{"formula": "MgBa2Se2Cl2", "sg": "#139", "xc": "DFT-PBEsol", "remark": "without LO-TO splitting", "highest-frequency Γ mode without LO–TO splitting [cm^-1]": 307}
{"formula": "InLiS2", "sg": "#115", "experimental value": "InLiS2 (orthorhombic, Pna21): band gap = 3.57 eV", "xc": "B3LYP", "calculated Eg^dir [eV]": 3.287}
{"formula": "CsNdS2", "sg": "P63/mmc", "case": "at 2 GPa", "xc": "PBEsol+SOC", "total magnetic moment per atom [Bohr magnetons per atom]": 0.74}
{"formula": "ZrPt3Si2", "sg": "P6/mmm", "xc": "HISS", "density of states within about 0.2 eV of the Fermi energy [states/eV per atom]": 0.556}
{"formula": "ordered GaP0.2Sb0.8", "sg": "#160", "xc": "rMS-RPBEl", "density of states within about 0.2 eV of the Fermi energy [states/eV per atom]": 0.033}
{"formula": "Ir3Ru3Cr2", "sg": "#69", "xc": "PET-OMat-S (machine-learned potential)", "average volume per atom [Å³/atom]": 13.6}
{"formula": "AgSr2Sb", "sg": "#166", "xc": "PET-OMat-S (machine-learned potential)", "G_VRH [GPa]": 20.37, "aggregate Young's modulus Y (VRH) [GPa]": 50.49, "c11 [GPa]": 58.41, "c12 [GPa]": 18.11, "c13 [GPa]": 20.33, "c33 [GPa]": 56.47}
{"formula": "TiYN2", "sg": "#166", "xc": "PET-OMat-S (machine-learned potential)", "B0 [GPa]": 197}
{"formula": "Sn2ZrSe6", "sg": "#164", "xc": "rVV10", "B0 [GPa]": 34}
{"formula": "SiGe5", "sg": "#44", "xc": "GFN1-xTB (tight binding)", "lowest ω_opt(Γ) (< 0 if imaginary) [cm^-1]": 66.88}
{"formula": "SnAlCaGe2", "sg": "#8", "xc": "DFT-r2SCAN", "remark": "doubtful: the cell and its end members may not have kept one structure", "mixing energy relative to CaAl2Ge2 and CaSn2Ge2 in the P-3m1 structure [meV/atom]": 77.11}
{"formula": "AuPd3", "sg": "#139", "case": "pressurized to 2 GPa", "xc": "DFT-r2SCAN", "remark": "without LO-TO splitting", "highest-frequency Γ mode without LO–TO splitting [cm^-1]": 206}
{"formula": "RuGa2", "sg": "Fddd", "case": "at 1.5 GPa", "xc": "DFT-HSE06", "longest Ru bond length in the first coordination shell [angstrom]": 2.732, "relative volume change [%]": -0.810}
{"formula": "ordered Hf2.5Ti0.5Sn", "sg": "#139", "xc": "r2SCAN+SOC", "average volume per atom [Å³/atom]": 20.9}
{"formula": "ZrHfGe2O8", "sg": "#119", "xc": "vdW-DF-cx", "remark": "doubtful: it includes the strain energy of another functional's geometry", "formation energy [eV atom⁻¹]": -2.68}
{"formula": "CdLi2GeBr6", "sg": "#146", "xc": "PET-OMat-S (machine-learned potential)", "remark": "without LO-TO splitting", "highest-frequency Γ mode without LO–TO splitting [cm^-1]": 224}